First-principles data

We ran r2SCAN meta-GGA on cleavage along a (111) plane decorated with H interstitials in Al (No. 225) (H areal density 1.61 nm⁻², i.e. 1 per 9 in-plane primitive cells, uncharged cell, interlayer spacing 2.30 Å at the cut) (remark: not checked against measurements) and found that its change in the rigid work of separation per H atom (from the pure crystal's) is -0.52 eV, its peak traction (in rigid separation) is 12.6 GPa and its relative change in the peak traction (from the pure crystal's) is -7.9 %.

When cleavage along a (111) plane decorated with H interstitials in Ir (No. 225) (H areal density 3.91 nm⁻², i.e. 1 per 4 in-plane primitive cells, uncharged cell, interlayer spacing 2.22 Å at the cut) is calculated with r²SCAN+rVV10 on r²SCAN geometries (remark: not checked against measurements), the change in the rigid work of separation per H atom (from the pure crystal's) is -1.40 eV, the peak traction (in rigid separation, estimated at r2SCAN's peak opening) is 38.9 GPa and the relative change in the peak traction (from the pure crystal's, estimated at r2SCAN's peak opening) is -13.7 %.

When cleavage along a (0001) plane decorated with H interstitials in Ru (No. 194) (hydrogen sheet concentration 15.79/nm², equivalent to 1 in each primitive planar cell, neutral supercell, split at an interlayer distance of 2.13 Å) is calculated with r2SCAN meta-GGA (remark: not checked against measurements), the change in the rigid work of separation per H atom (from the pure crystal's) is -0.88 eV, the peak traction (in rigid separation) is 29.7 GPa and the relative change in the peak traction (from the pure crystal's) is -23.3 %.

When cleavage along a (111) plane decorated with H interstitials in Ge (No. 227) (hydrogen sheet concentration 7.16/nm², equivalent to 1 in each primitive planar cell, neutral supercell, split at an interlayer distance of 2.46 Å) is calculated with r²SCAN+rVV10 on r²SCAN geometries (remark: not checked against measurements; the guests' form in the crystal is probably only metastable), the change in the rigid work of separation per H atom (from the pure crystal's) is -1.70 eV, the peak traction (in rigid separation, estimated at r2SCAN's peak opening) is 6.74 GPa and the relative change in the peak traction (from the pure crystal's, estimated at r2SCAN's peak opening) is -61.2 %.